Computed values

We ran r²SCAN on RhYLaGe [Amm2] and found that its ε2^inter(0.5 eV) is 17, its ε2^inter(0.75 eV) is 22, its ε2^inter(1 eV) is 21, its ε2^inter(1.25 eV) is 20, its ε2^inter(1.5 eV) is 19 and its ε2^inter(2 eV) is 19.
When Ni6Y3Ge2 [Im-3m] is calculated with r²SCAN, the ε2^inter(0.5 eV) is 93, the ε2^inter(0.75 eV) is 50, the ε2^inter(1 eV) is 23, the ε2^inter(1.25 eV) is 22, the ε2^inter(1.5 eV) is 46 and the ε2^inter(2 eV) is 26.
When MgPd2As [Cmcm] is calculated with r²SCAN, the ε2^inter(3 eV) is 11 and the ε2^inter(5 eV) is 6.7.
We ran r²SCAN on Pt2IrMg [Cmmm] and found that its ε2^inter(3 eV) is 9.4 and its ε2^inter(5 eV) is 6.1.
We ran r²SCAN on TcCeAsN [P4/nmm] and found that its ε2^inter(0.5 eV) is 19, its ε2^inter(0.75 eV) is 19, its ε2^inter(1 eV) is 21, its ε2^inter(1.25 eV) is 22, its ε2^inter(1.5 eV) is 15 and its ε2^inter(2 eV) is 16.
When ZnAu8 [I4/mmm] is calculated with r²SCAN, the ε2^inter(3 eV) is 8.5 and the ε2^inter(5 eV) is 4.5.
We ran r²SCAN on Sc6CO5 [C2/m] and found that its ε2^inter(3 eV) is 0.93 and its ε2^inter(5 eV) is 1.4.
We ran r²SCAN on WMoNiP3 [C2/m] and found that its ε2^inter(3 eV) is 14 and its ε2^inter(5 eV) is 13.
When CuHo2Ge6 [Amm2] is calculated with r²SCAN, the ε2^inter(0.5 eV) is 78, the ε2^inter(0.75 eV) is 74, the ε2^inter(1 eV) is 53, the ε2^inter(1.25 eV) is 35, the ε2^inter(1.5 eV) is 31 and the ε2^inter(2 eV) is 24.
We ran r²SCAN on Au5Ag5Mg2 [C2/m] and found that its ε2^inter(3 eV) is 5.1 and its ε2^inter(5 eV) is 4.0.
When ZnAu2Cu [I-4m2] is calculated with r²SCAN, the ε2^inter(3 eV) is 8.8 and the ε2^inter(5 eV) is 4.9.
We ran r²SCAN on In2TiMg [P4/mmm] and found that its ε2^inter(0.5 eV) is 60, its ε2^inter(0.75 eV) is 39, its ε2^inter(1 eV) is 31, its ε2^inter(1.25 eV) is 28, its ε2^inter(1.5 eV) is 29 and its ε2^inter(2 eV) is 32.
When Y6Ge2Te3Se [C2/m] is calculated with r²SCAN+rVV10, the ε2^inter(3 eV) is 7.1 and the ε2^inter(5 eV) is 9.4.
We ran r²SCAN on Sc6Ir5Cu [Immm] and found that its ε2^inter(0.5 eV) is 80, its ε2^inter(0.75 eV) is 73, its ε2^inter(1 eV) is 58, its ε2^inter(1.25 eV) is 41, its ε2^inter(1.5 eV) is 24 and its ε2^inter(2 eV) is 12.
When Sr2ZnGe2Si [P63/mmc] is calculated with r²SCAN, the ε2^inter(0.5 eV) is 9.2, the ε2^inter(0.75 eV) is 6.3, the ε2^inter(1 eV) is 4.6, the ε2^inter(1.25 eV) is 6.2, the ε2^inter(1.5 eV) is 17 and the ε2^inter(2 eV) is 23.
We ran r²SCAN on Ga5Ni2Mg [Immm] and found that its ε2^inter(0.5 eV) is 72, its ε2^inter(0.75 eV) is 50, its ε2^inter(1 eV) is 40, its ε2^inter(1.25 eV) is 40, its ε2^inter(1.5 eV) is 29 and its ε2^inter(2 eV) is 25.
When Y2PdAl [Fm-3m] is calculated with r²SCAN, the ε2^inter(0.5 eV) is 40, the ε2^inter(0.75 eV) is 17, the ε2^inter(1 eV) is 9.5, the ε2^inter(1.25 eV) is 9.7, the ε2^inter(1.5 eV) is 12 and the ε2^inter(2 eV) is 11.
We ran r²SCAN on Pt2LaO4 [I41/a] and found that its ε2^inter(3 eV) is 1.1 and its ε2^inter(5 eV) is 2.8.
We ran r²SCAN on MgPd9Sn2 [P4/mmm] and found that its ε2^inter(3 eV) is 11 and its ε2^inter(5 eV) is 5.8.
We ran r²SCAN on indium [Fmmm] and found that its ε2^inter(0.5 eV) is 91, its ε2^inter(0.75 eV) is 66, its ε2^inter(1 eV) is 31, its ε2^inter(1.25 eV) is 22, its ε2^inter(1.5 eV) is 17 and its ε2^inter(2 eV) is 16.
When AuPt2Ti [P4/mmm] is calculated with r²SCAN, the ε2^inter(0.5 eV) is 7.4, the ε2^inter(0.75 eV) is 9.2, the ε2^inter(1 eV) is 13, the ε2^inter(1.25 eV) is 25, the ε2^inter(1.5 eV) is 31 and the ε2^inter(2 eV) is 28.
We ran r²SCAN on Ag3Mg9Ca [C2/m] and found that its ε2^inter(0.5 eV) is 148, its ε2^inter(0.75 eV) is 66, its ε2^inter(1 eV) is 36, its ε2^inter(1.25 eV) is 22, its ε2^inter(1.5 eV) is 16 and its ε2^inter(2 eV) is 11.
When InFe2Ti3 [P4/mmm] is calculated with r²SCAN, the ε2^inter(0.5 eV) is 47, the ε2^inter(0.75 eV) is 30, the ε2^inter(1 eV) is 25, the ε2^inter(1.25 eV) is 24, the ε2^inter(1.5 eV) is 28 and the ε2^inter(2 eV) is 23.
When Cu5Rh [Cmmm] is calculated with r²SCAN, the ε2^inter(0.5 eV) is 78, the ε2^inter(0.75 eV) is 35, the ε2^inter(1 eV) is 30, the ε2^inter(1.25 eV) is 43, the ε2^inter(1.5 eV) is 38 and the ε2^inter(2 eV) is 21.
When InNi2Ho2 [P4/mbm] is calculated with r²SCAN, the ε2^inter(0.5 eV) is 78, the ε2^inter(0.75 eV) is 60, the ε2^inter(1 eV) is 34, the ε2^inter(1.25 eV) is 31, the ε2^inter(1.5 eV) is 23 and the ε2^inter(2 eV) is 19.
When NiZr2Si [P21/m] is calculated with r²SCAN, the ε2^inter(3 eV) is 11 and the ε2^inter(5 eV) is 9.6.
We ran r²SCAN on Cu3Sc2Si [P63/mmc] and found that its ε2^inter(0.5 eV) is 61, its ε2^inter(0.75 eV) is 68, its ε2^inter(1 eV) is 36, its ε2^inter(1.25 eV) is 25, its ε2^inter(1.5 eV) is 20 and its ε2^inter(2 eV) is 21.
When AgTbAs2 [Pnma] is calculated with r²SCAN, the ε2^inter(3 eV) is 13 and the ε2^inter(5 eV) is 9.0.
When GaCrRh2 [P4/mmm] is calculated with r²SCAN, the ε2^inter(3 eV) is 15 and the ε2^inter(5 eV) is 9.3.
We ran r²SCAN on W2Mn2Fe2GaAl [P-4m2] and found that its ε2^inter(3 eV) is 23 and its ε2^inter(5 eV) is 9.8.
When Tl2EuNa [Fm-3m] is calculated with r²SCAN, the ε2^inter(0.5 eV) is 98, the ε2^inter(0.75 eV) is 49, the ε2^inter(1 eV) is 42, the ε2^inter(1.25 eV) is 38, the ε2^inter(1.5 eV) is 23 and the ε2^inter(2 eV) is 10.
When Rh4LuB4 [I41/acd] is calculated with r²SCAN, the ε2^inter(3 eV) is 14 and the ε2^inter(5 eV) is 7.9.